Simulation summary

Formula	Case	Functional	Remark	Fermi level above the amorphous InGaZnO4 VBM at which charge states +1 and -1 have equal formation energy [eV]
H_i near the amorphous SiO2/amorphous InGaZnO4 interface, model 2	host a-InGaZnO4, depth from interface 1: 3.1 Å, bonded neighbors: 1 O at q = +1, 1 Zn at q = -1	HISS	one site in one model; one charge is only metastable; the glass itself may hold the carrier; its depth differs with its charge; the same calculation in HSE06 missed its lab check	4.08